Computed values

compound; space group; system; method; remark; result
PbFCl-type NdSF; -; bromine incorporated on the sulfur sublattice, at the allowed chemical potentials that minimize its formation energy; r2SCAN with HSE06 band edges; further charges may be stable; "formation energy with Fermi level at valence band top (charge +1) -2.22 eV; formation energy with Fermi level at valence band top (charge 0) -0.09 eV"
Cs2LiScCl6; R-3m; interstitial Li, in the growth that favours it most; r2SCAN+rVV10 with HSE06 band edges; further charges may be stable; "formation energy with Fermi level at valence band top (charge +1) -3.64 eV; formation energy with Fermi level at valence band top (charge 0) 0.39 eV"
monoclinic Ba2SrWO6; No. 12; lanthanum incorporated on the strontium sublattice, at the allowed chemical potentials that minimize its formation energy; r2SCAN with HSE06 band edges; further charges may be stable; "formation energy with Fermi level at valence band top (charge +1) -3.70 eV; formation energy with Fermi level at valence band top (charge 0) 0.22 eV"
hexagonal GaS; -; hydrogen interstitial, at the allowed chemical potentials that minimize its formation energy; r2SCAN+rVV10 with HSE06 band edges; -; "formation energy with Fermi level at valence band top (charge +1) 0.81 eV; formation energy with Fermi level at valence band top (charge 0) 2.32 eV; formation energy with Fermi level at valence band top (charge -1) 3.22 eV"
HTeO3; Pna21; H vacancy, site 4a at 0.25 0.39 0.2, in equilibrium with the phases into which the crystal would decompose; r2SCAN+rVV10 with HSE06 band edges; From another starting structure this defect rearranged the whole cell, so a lower form exists, its energies are upper limits, and its levels may be wrong; "formation energy with Fermi level at valence band top (charge +1) 1.09 eV; formation energy with Fermi level at valence band top (charge 0) 1.65 eV; formation energy with Fermi level at valence band top (charge -1) 2.65 eV"
orthorhombic SiSeS; No. 65; phosphorus incorporated on the silicon sublattice, at the allowed chemical potentials that minimize its formation energy; r2SCAN+rVV10 with HSE06 band edges; -; "formation energy with Fermi level at valence band top (charge +1) -0.52 eV; formation energy with Fermi level at valence band top (charge 0) 1.04 eV; formation energy with Fermi level at valence band top (charge -1) 2.88 eV"
monoclinic GeSi2As3; No. 12; selenium incorporated on the arsenic sublattice, 4i site at (0.04, 0, 0.33), under the growth conditions most favorable for the defect; r2SCAN+rVV10 with HSE06 band edges; -; "formation energy with Fermi level at valence band top (charge +1) 0.23 eV; formation energy with Fermi level at valence band top (charge 0) 1.24 eV; formation energy with Fermi level at valence band top (charge -1) 2.37 eV"
monoclinic LaSe2; No. 14; sulfur incorporated on the selenium sublattice, Wyckoff site 4e at 0.13, 0.74, 0.13, growth conditions giving the lowest defect formation energy; r2SCAN+rVV10 with HSE06 band edges; -; formation energy with Fermi level at valence band top (charge 0) 0.06 eV
zinc-blende GeSi; -; germanium-on-silicon antisite defect, at the allowed chemical potentials that minimize its formation energy; r2SCAN with HSE06 band edges; -; formation energy with Fermi level at valence band top (charge 0) -0.05 eV
rhombohedral AgCu3O2; No. 166; silver-on-copper antisite defect, at the allowed chemical potentials that minimize its formation energy; r2SCAN with HSE06 band edges; -; "formation energy with Fermi level at valence band top (charge 0) 0.61 eV; formation energy with Fermi level at valence band top (charge -1) 2.89 eV; formation energy with Fermi level at valence band top (charge -2) 5.44 eV"
tetragonal AgCuAl2Te4; No. 82; hydrogen interstitial, at the allowed chemical potentials that minimize its formation energy; r2SCAN+rVV10 with HSE06 band edges; -; "formation energy with Fermi level at valence band top (charge +1) 1.19 eV; formation energy with Fermi level at valence band top (charge -1) 2.51 eV; formation energy with Fermi level at valence band top (charge -2) 5.24 eV; formation energy with Fermi level at valence band top (charge -3) 7.19 eV"
tetragonal Ga2SbP; No. 122; phosphorus monovacancy, at the allowed chemical potentials that minimize its formation energy; r2SCAN with HSE06 band edges; -; "formation energy with Fermi level at valence band top (charge +3) 2.14 eV; formation energy with Fermi level at valence band top (charge +2) 2.07 eV; formation energy with Fermi level at valence band top (charge +1) 1.71 eV; formation energy with Fermi level at valence band top (charge 0) 2.39 eV; formation energy with Fermi level at valence band top (charge -1) 2.55 eV; formation energy with Fermi level at valence band top (charge -2) 3.96 eV"
monoclinic Ca4GeN4; No. 14; germanium monovacancy, at the allowed chemical potentials that minimize its formation energy; r2SCAN with HSE06 band edges; -; "formation energy with Fermi level at valence band top (charge -3) 11.02 eV; formation energy with Fermi level at valence band top (charge -4) 13.51 eV"
tetragonal Li4UO5; No. 87; magnesium incorporated on the lithium sublattice, at the allowed chemical potentials that minimize its formation energy; r2SCAN with HSE06 band edges; -; "formation energy with Fermi level at valence band top (charge +1) -2.48 eV; formation energy with Fermi level at valence band top (charge 0) 0.38 eV"
trigonal SrMg2Sb2; No. 164; native antimony interstitial, at the allowed chemical potentials that minimize its formation energy; r2SCAN+rVV10 with HSE06 band edges; further charges may be stable; "formation energy with Fermi level at valence band top (charge +3) 1.37 eV; formation energy with Fermi level at valence band top (charge +2) 1.60 eV; formation energy with Fermi level at valence band top (charge +1) 2.07 eV; formation energy with Fermi level at valence band top (charge 0) 2.94 eV; formation energy with Fermi level at valence band top (charge -1) 3.82 eV; formation energy with Fermi level at valence band top (charge -2) 5.62 eV"
orthorhombic Y2TiO5; Pnma; O vacancy, site 4c at 0.27 0.25 0.38, in the growth that favours it most; r2SCAN with HSE06 band edges; further charges may be stable; "formation energy with Fermi level at valence band top (charge +2) -6.54 eV; formation energy with Fermi level at valence band top (charge +1) -2.95 eV; formation energy with Fermi level at valence band top (charge 0) 0.91 eV"